Simulation summary

BaPtGaO (P4/nmm) | r²SCAN | elastic shear modulus: 42 GPa | Young modulus: 110 GPa